{"compound": "HoN(100) covered by AlGaAs2(100) [zincblende (110)]", "method": "r2SCAN+rVV10", "work of separation per unit area [J m⁻²]": 0.906, "shortest distance across the interface [Å]": 1.93, "interface dipole (ID) [eV]": 2.07}